Calculated properties

ZnEt2 adsorbed on β-Si3N4(0001) with 6.0 OH and 6.0 NH per nm², undissociated, 0.67 molecules/nm² by r²SCAN+rVV10 (remark: the surface is metastable, as it has a lower form) -> deformation energy of the surface 0.12 eV, ΔE_def of the adsorbate 0.06 eV, interaction energy of the deformed adsorbate and surface -0.81 eV, non-local van der Waals contribution to the adsorption energy -0.38 eV
pyrrole adsorbed on bare C54-TiSi2(001), undissociated, 0.64 molecules/nm² by r²SCAN+rVV10 (remark: the thin slab distorts; the surface is metastable, as it has a lower form) -> deformation energy of the surface 0.34 eV, ΔE_def of the adsorbate 3.38 eV, interaction energy of the deformed adsorbate and surface -5.05 eV, non-local van der Waals contribution to the adsorption energy -0.41 eV
CF3 adsorbed on bare W(110), coverage 0.88 per nm², intact by r²SCAN+rVV10 (remark: at best metastable, as a reacted form is lower in r2SCAN+rVV10) -> deformation energy of the surface 0.08 eV, ΔE_def of the adsorbate 0.92 eV, interaction energy of the deformed adsorbate and surface -3.61 eV, non-local van der Waals contribution to the adsorption energy -0.29 eV, ΔZPE_ads 0.00 eV, highest harmonic wavenumber of the adsorbate 1141 1/cm
acetone adsorbed on Si(100)-(2×1), with one H on each dimer atom, undissociated, 0.85 molecules/nm² by r²SCAN+rVV10 (remark: at best metastable, as a reacted form is lower in r2SCAN+rVV10) -> deformation energy of the surface 0.01 eV, ΔE_def of the adsorbate 0.01 eV, interaction energy of the deformed adsorbate and surface -0.38 eV, non-local van der Waals contribution to the adsorption energy -0.23 eV